DFT results

Q: What does PBE give for beta-ZnNi in Pm-3m, no. 221 (-2.4% uniaxial strain along [001]) (remark: without LO-TO splitting)?
A: The highest optical phonon frequency at Γ is 239 cm^-1.

Task: estimate the PBE result for SnGeSiN4 in Pm (+3.6% shear strain between [010] and [001]) (remark: doubtful: the k-points may have missed a band edge, or a crossing of bands).
Answer: hole effective mass (harmonic mean over directions) 1.666 mₑ